Within HSE, intermetallic Au₉Sn in C2/m, no. 12 (remark: doubtful: it includes the strain energy of another functional's geometry) is found to have a formation energy of -0.01 eV per atom.